Calculated properties

| Formula | Space group | System | Theory | Remark | Nuclear quadrupole coupling constant of ¹⁷O [MHz] | net spin within the atom's Voronoi cell [electrons] |
|---|---|---|---|---|---|---|
| HfO2 | #29 | F_O-Y_Hf, charge -1, spin 1/2, on the O site with 3 Hf at a mean 2.10 Å, about C1 symmetry, nucleus: O with 4 Hf at 2.12 to 2.21 Å, 2.13 Å from the atom with the most spin | r2SCAN on HSE06 geometries | this charge is never the stable one; the electron may be partly the host's own | 0.85 | 0.094 |